SnGa3Ag4Ba2 (P-4m2) was studied in DFT-r2SCAN, where its average QTAIM charge of Ba equals 1.28 e, its average QTAIM charge of Ag equals -0.56 e, its average QTAIM charge of Ga equals -0.06 e and its average QTAIM charge of Sn equals -0.14 e.
VNbC (P3m1) was studied in DFT-r2SCAN, where its average QTAIM charge of Nb equals 0.91 e, its average QTAIM charge of V equals 0.91 e and its average QTAIM charge of C equals -1.82 e.
Al3Ir2CoZr3 (P-62m) was studied in DFT-r2SCAN, where its average QTAIM charge of Zr equals 1.63 e, its average QTAIM charge of Co equals -3.12 e, its average QTAIM charge of Ir equals -2.95 e and its average QTAIM charge of Al equals 1.37 e.
Ga9Rh4Sc11 (Cmmm) was studied in DFT-r2SCAN, where its average QTAIM charge of Sc equals 1.47 e, its average QTAIM charge of Rh equals -1.64 e and its average QTAIM charge of Ga equals -1.06 e.
Within DFT-r2SCAN, PbGe4O9 (lead tetragermanate) (C2) is found to have an average QTAIM charge of Pb of 1.55 e, an average QTAIM charge of Ge of 2.53 e and an average QTAIM charge of O of -1.30 e.
Within r2SCAN+U, Mo2EuFrO8 (P-3m1) is found to have an average QTAIM charge of Fr of 0.93 e, an average QTAIM charge of Eu of 2.24 e, an average QTAIM charge of Mo of 2.76 e and an average QTAIM charge of O of -1.09 e.
Ti6AgSb2 (P-62m) was studied in DFT-r2SCAN, where its average QTAIM charge of Ti equals 1.01 e, its average QTAIM charge of Ag equals -2.23 e and its average QTAIM charge of Sb equals -1.91 e.
Within DFT-r2SCAN, AlZnLa3S7 (P63) is found to have an average QTAIM charge of La of 1.97 e, an average QTAIM charge of Zn of 0.78 e, an average QTAIM charge of Al of 2.35 e and an average QTAIM charge of S of -1.29 e.
LiCuIn2Te4 (I-4) was studied in r2SCAN+rVV10, where its average QTAIM charge of Li equals 0.87 e, its average QTAIM charge of Cu equals 0.23 e, its average QTAIM charge of In equals 0.82 e and its average QTAIM charge of Te equals -0.69 e.
Ni3PS (P21/m) was studied in DFT-r2SCAN, where its average QTAIM charge of Ni equals 0.32 e, its average QTAIM charge of P equals -0.33 e and its average QTAIM charge of S equals -0.65 e.
RuAg3F6 (P21/c) was studied in DFT-r2SCAN, where its average QTAIM charge of Ag equals 0.80 e, its average QTAIM charge of Ru equals 1.77 e and its average QTAIM charge of F equals -0.70 e.
C4H12B10O4 (P-1) was studied in r2SCAN+rVV10, where its average QTAIM charge of C equals -0.03 e, its average QTAIM charge of H equals -0.37 e, its average QTAIM charge of B equals 0.95 e and its average QTAIM charge of O equals -1.23 e.
AlZn3Y3 (C2/m) was studied in DFT-r2SCAN, where its average QTAIM charge of Y equals 1.51 e, its average QTAIM charge of Zn equals -1.51 e and its average QTAIM charge of Al equals -0.02 e.
RhVNb6 (Pm-3) was studied in DFT-r2SCAN, where its average QTAIM charge of Nb equals 0.29 e, its average QTAIM charge of V equals 0.05 e and its average QTAIM charge of Rh equals -1.80 e.
Within DFT-r2SCAN, Pt2Pd2Nb (C2/m) is found to have an average QTAIM charge of Nb of 1.62 e, an average QTAIM charge of Pd of -0.23 e and an average QTAIM charge of Pt of -0.58 e.
Within DFT-r2SCAN, TaLaSe3 (C2/m) is found to have an average QTAIM charge of La of 1.74 e, an average QTAIM charge of Ta of 1.46 e and an average QTAIM charge of Se of -1.07 e.
GaIn3Sc4 (P4/mmm) was studied in DFT-r2SCAN, where its average QTAIM charge of Sc equals 1.28 e, its average QTAIM charge of In equals -1.22 e and its average QTAIM charge of Ga equals -1.47 e.
Within r2SCAN+rVV10, RbCmTe4 (P4/nbm) is found to have an average QTAIM charge of Rb of 0.79 e, an average QTAIM charge on Cm of 1.61 e and an average QTAIM charge of Te of -0.60 e.
SnCu5P (P4/mmm) was studied in DFT-r2SCAN, where its average QTAIM charge of Cu equals 0.11 e, its average QTAIM charge of Sn equals 0.11 e and its average QTAIM charge of P equals -0.68 e.
CoCuLaBaO5 (P4mm) was studied in r2SCAN+U, where its average QTAIM charge of Ba equals 1.59 e, its average QTAIM charge of La equals 2.13 e, its average QTAIM charge of Cu equals 1.10 e, its average QTAIM charge of Co equals 1.57 e and its average QTAIM charge of O equals -1.28 e.
VTe2 (vanadium ditelluride) (R-3m) was studied in r2SCAN+rVV10, where its average QTAIM charge of V equals 1.12 e and its average QTAIM charge of Te equals -0.56 e.
Zn4ScSr3 (P4/mmm) was studied in DFT-r2SCAN, where its average QTAIM charge of Sr equals 1.22 e, its average QTAIM charge of Sc equals 1.41 e and its average QTAIM charge of Zn equals -1.26 e.
Within DFT-r2SCAN, Fe4TiHf5 (P4/mmm) is found to have an average QTAIM charge of Hf of 1.02 e, an average QTAIM charge of Ti of 0.21 e and an average QTAIM charge of Fe of -1.33 e.
Co2ZrMg (P4/mmm) was studied in DFT-r2SCAN, where its average QTAIM charge of Mg equals 1.54 e, its average QTAIM charge of Zr equals 1.31 e and its average QTAIM charge of Co equals -1.43 e.